Computed values

anatase TiO₂ (I41/amd) with Cl/(Cl+O) = 3.12% (1.8×10²¹ cm⁻³), supercell with periodic neutral dopants, lattice constants from r2SCAN for the undoped host, m site, no spin-orbit by r2SCAN meta-GGA (remark: not checked against measurements) -> impurity scattering potential for electrons (rms matrix element times cell volume) at q = 0.66 Å⁻¹ and 0.12 eV from the conduction band edge 29 eV Å³
R3m γ-InSe with 3.12% Br_Se (Br concentration 5.3×10²⁰ cm⁻³), bulk layered compound, periodically repeated neutral dopant, 3-fold In-coordinated site in the top half of its layer along z, undoped r2SCAN+rVV10 lattice parameters, site symmetry 3m, scalar-relativistic by HSE06 on r2SCAN+rVV10 geometries (remark: not checked against measurements; another form is close in energy, and other methods may prefer it) -> impurity scattering potential for electrons (rms matrix element times cell volume) at q = 0.94 Å⁻¹ and 0.76 eV from the conduction band edge 80 eV Å³
hafnium-doped rutile GeO₂ (P42/mnm), 4.17% Ge-site substitution, 1.5×10²¹ cm⁻³, neutral dopants arranged periodically, fixed undoped r2SCAN cell, without spin-orbit interaction by LAK on r2SCAN geometries (remark: not checked against measurements) -> impurity scattering potential for electrons (rms matrix element times cell volume) at q = 0.73 Å⁻¹ and 1.54 eV from the conduction band edge 30 eV Å³
InSb (F-43m) at a substitutional P doping level of 4.5×10²⁰ cm⁻³ (Sb-site dopant fraction x = 3.12%), periodic dopant array, charge state q = 0, cell fixed to the undoped r2SCAN+rVV10 lattice, no SOC by r2SCAN meta-GGA (remark: not checked against measurements) -> impurity scattering potential for electrons (rms matrix element times cell volume) at q = 0.83 Å⁻¹ and 0.74 eV from the conduction band edge 130 eV Å³
2H-MoS2 (P63/mmc) with Re on 4.17% of the Mo sites (7.7×10²⁰ cm⁻³), bulk layered crystal, periodic array of neutral dopants, at the undoped r2SCAN+rVV10 lattice, no spin-orbit coupling by TASK on r2SCAN+rVV10 geometries (remark: not checked against measurements) -> impurity scattering potential for electrons (rms matrix element times cell volume) at q = 1.32 Å⁻¹ and 0.00 eV from the conduction band edge 85 eV Å³